{"formula": "PuY₃Li₄Te₈", "sg": "R3̄m, no. 166", "xc": "r²SCAN+rVV10", "sizes of spin moments (with spin-orbit coupling, Pu) [μB]": 4.77, "net spin moment (with spin-orbit coupling) [μB per formula unit]": 4.87}
{"formula": "PuCuSrSe₃", "sg": "Cmcm, no. 63", "xc": "r²SCAN+rVV10", "sizes of spin moments (with spin-orbit coupling, Pu) [μB]": 4.60, "net spin moment (with spin-orbit coupling) [μB per formula unit]": 4.84}
{"formula": "Ga₂HgMg₃Gd₃", "sg": "P6̄2m, no. 189", "xc": "r2SCAN", "sizes of spin moments (with spin-orbit coupling, Gd) [μB]": 7.18}
{"formula": "Cs₂KCmI₆", "sg": "Fm3̄m, no. 225", "xc": "r²SCAN+rVV10", "sizes of spin moments (with spin-orbit coupling, Cm) [μB]": 6.64, "net spin moment (with spin-orbit coupling) [μB per formula unit]": 6.84}
{"formula": "Ni₉FeTa₂", "sg": "P4/mmm, no. 123", "xc": "r2SCAN", "sizes of spin moments (with spin-orbit coupling, Fe) [μB]": 3.27, "net spin moment (with spin-orbit coupling) [μB per formula unit]": 4.60}
{"formula": "URbI₂Br₈", "sg": "P1̄, no. 2", "xc": "r²SCAN+rVV10", "sizes of spin moments (with spin-orbit coupling, U) [μB]": 1.09}
{"formula": "AmMnBa₃S₆", "sg": "R3̄c, no. 167", "xc": "r²SCAN+rVV10", "sizes of spin moments (with spin-orbit coupling, Mn) [μB]": 3.84, "sizes of spin moments (with spin-orbit coupling, Am) [μB]": 5.64, "net spin moment (with spin-orbit coupling) [μB per formula unit]": 9.85}
{"formula": "ThCu₂RbCl₈", "sg": "P1̄, no. 2", "xc": "r²SCAN+U+rVV10", "sizes of spin moments (with spin-orbit coupling, Cu) [μB]": 0.31}